DFT results

| crystal | system | theory | remark | result |
|---|---|---|---|---|
| N DB with three Ga back bonds near the Si<sub>3</sub>N<sub>4</sub>/(1-100) GaN interface | located in GaN, interface 1 at a distance of 0.8 Å | HISS | one site in one model; the carrier is trapped on other atoms nearby; the same calculation in HSE06 failed its lab check on Si and SiC | Fermi level position above the GaN VBM where the stable charge state changes between +1 and 0 1.43 eV; Fermi level position above the GaN VBM where the stable charge state changes between 0 and -1 1.87 eV |
| Si on Ga's site with added H near the interface of Al2O3 on GaN(0001) | at a depth of 6.1 Å in GaN, measured from interface 1 between its Ga face (0001) and Al<sub>2</sub>O<sub>3</sub> | TASK | one site in one model; one charge is only metastable; the passivant doesn't stay bonded at the defect; the same calculation in HSE06 missed its lab check | Fermi level position above the GaN VBM where the stable charge state changes between +2 and +1 3.15 eV |
| nitrogen-vacancy–hydrogen complex near the interface of SiO<sub>2</sub>-capped polar GaN | at a depth of 5.9 Å in GaN, measured from interface 2 between its N face (000-1) and SiO<sub>2</sub> | hybrid DFT (HSE06) | one site in one model; a metastable level; the passivant doesn't stay bonded at the defect; an unsure charge correction; its depth differs with its charge; this method missed its lab check | Fermi level position above the GaN VBM where the stable charge state changes between +4 and +3 0.74 eV |
| interstitial H near the Al<sub>2</sub>SiO<sub>5</sub>/GaN(0001) interface | in a-Al<sub>2</sub>SiO<sub>5</sub>, 1.8 Å from interface 1 with the Ga face (0001) of GaN, relaxed with 1 O bond(s) at charge +1 and 1 Si bond(s) at charge -1 | TASK | one site in one model; includes a wider rearrangement of the stack; not converged with the cell's size; its depth differs with its charge; the same calculation in HSE06 missed its lab check | Fermi level position above the GaN VBM where the stable charge state changes between +1 and -1 2.54 eV |
| vacancy on the Ga site near the interface of HfO<sub>2</sub> and GaN (0001) | GaN (0001) Ga-face against HfO<sub>2</sub>, interface 1, 6.1 Å into GaN, site bonded to 4 N | hybrid DFT (HSE06) | one site in one model; a metastable level; the defect moves or rebonds away from this site; this method missed its lab check | Fermi level position above the GaN VBM where the stable charge state changes between +3 and +2 1.12 eV; thermodynamic transition level (+3/+2), energy below the conduction band edge of GaN 2.09 eV; (+3/+2) charge transition level above the VBM of amorphous HfO<sub>2</sub> 2.24 eV; CTL (+3/+2) depth below the a-HfO<sub>2</sub> CBM 3.31 eV |
| V_Al near the Al<sub>0.5</sub>Ga<sub>0.5</sub>N/GaN(0001) interface, with the Al<sub>0.5</sub>Ga<sub>0.5</sub>N pseudomorphic | 6.0 Å deep in Al<sub>0.5</sub>Ga<sub>0.5</sub>N, from interface 2 (N-polar (000-1) GaN against Al<sub>0.5</sub>Ga<sub>0.5</sub>N), 4-fold N coordinated | DFT (r2SCAN) | one site in one model; a metastable level in HSE06; the defect moves or rebonds away from this site; not converged with the cell's size; the same calculation in HSE06 missed its lab check | Fermi level position above the GaN VBM where the stable charge state changes between +3 and +2 0.29 eV |
| Ga-vacancy defect near the interface of a pseudomorphically strained Al<sub>0.25</sub>Ga<sub>0.75</sub>N epilayer on GaN(0001) | GaN side of interface 2, the N-face (000-1) of GaN facing Al<sub>0.25</sub>Ga<sub>0.75</sub>N, 1.6 Å in, 4 N neighbours | hybrid DFT (HSE06) | one site in one model; a metastable level; a broken-symmetry spin state; this method missed its lab check | Fermi level position above the GaN VBM where the stable charge state changes between +1 and 0 0.71 eV; thermodynamic transition level (+1/0), energy below the conduction band edge of GaN 2.50 eV; Fermi level position above the Al<sub>0.25</sub>Ga<sub>0.75</sub>N VBM where the stable charge state changes between +1 and 0 0.91 eV; thermodynamic transition level (+1/0), energy below the conduction band edge of Al<sub>0.25</sub>Ga<sub>0.75</sub>N 2.81 eV |